Simulation summary

Within HSE06-D3(BJ)//r2SCAN+rVV10, (cyclopentadienyl)tris(dimethylamido)hafnium adsorbed on a full inhibitor layer of butanal (bound by butanal → C4H8O*; 0.9 per nm²) on a-Si3N4 surface bearing 4.3 NH2 groups and 4.3 NH groups per nm² (1.16 nm² cell) (remark: not checked against measurements; one patch of a glass that a learned potential made; the slab has a lower form) is found to have a molecular E_ads, negative for exothermic adsorption of -1.28 eV.
Bis(ethylcyclopentadienyl)ruthenium adsorbed on amorphous Al2O3 surface bearing 7.2 OH groups per nm² (1.11 nm² cell) was studied in r2SCAN+rVV10 (remark: not checked against measurements; includes a surface proton's move; one patch of a glass that a learned potential made; the slab has a lower form), where its molecular E_ads, negative for exothermic adsorption equals -1.15 eV.
Tris(dimethylamino)silane adsorbed on a full inhibitor layer of (dimethylamino)trimethylsilane (bound by SiMe3(NMe2) + H* → SiC3H9* + C2H7N; 2.8 per nm²), less one molecule per cell, on amorphous SiO2 surface bearing 4.1 OH groups per nm² (1.45 nm² cell) was studied in optB88-vdW//r2SCAN+rVV10 (remark: not checked against measurements; one patch of a glass that a learned potential made; the slab has a lower form), where its molecular E_ads, negative for exothermic adsorption equals -0.98 eV.
Pentakis(dimethylamido)tantalum adsorbed on a full inhibitor layer of (dimethylamino)trimethylsilane (bound by SiMe3(NMe2) → SiC5H14N* + ½ H2; 1.9 per nm²) on clean (0001) facet of Ru (1.57 nm² cell) was studied in rev-vdW-DF2//r2SCAN+rVV10 (remark: not checked against measurements), where its molecular E_ads, negative for exothermic adsorption equals -0.54 eV.
Tetrakis(tert-butoxo)hafnium adsorbed on a full inhibitor layer of (dimethylamino)trimethylsilane (bound by SiMe3(NMe2) → SiC5H14N* + ½ H2; 2.0 per nm²) on clean (110) facet of W (1.48 nm² cell) was studied in rev-vdW-DF2//r2SCAN+rVV10 (remark: not checked against measurements), where its molecular E_ads, negative for exothermic adsorption equals -0.64 eV.
Methoxo(methyl)bis(methylcyclopentadienyl)hafnium adsorbed on a full inhibitor layer of butanethiol (bound by BuSH + OH* → C4H9S* + H2O; 3.3 per nm²), less one molecule per cell, on amorphous HfO2 surface bearing 6.7 OH groups per nm² (1.19 nm² cell) was studied in optB88-vdW//r2SCAN+rVV10 (remark: not checked against measurements; one patch of a glass that a learned potential made), where its molecular E_ads, negative for exothermic adsorption equals -1.20 eV.
(1-ethyl-1,4-cyclohexadiene)(ethylbenzene)ruthenium adsorbed on a full inhibitor layer of acetic acid (bound by AcOH → C2H3O2* + ½ H2; 5.6 per nm²) on bare TiN(100) (1.78 nm² cell) was studied in r2SCAN+rVV10 (remark: not checked against measurements; its electronic state is in doubt), where its molecular E_ads, negative for exothermic adsorption equals -0.63 eV.
Bis(diethylamino)silane adsorbed on clean (110) facet of Mo (1.12 nm² cell) was studied in rev-vdW-DF2//r2SCAN+rVV10 (remark: this method missed its lab check on desorption; crowded by its periodic images), where its molecular E_ads, negative for exothermic adsorption equals -3.24 eV.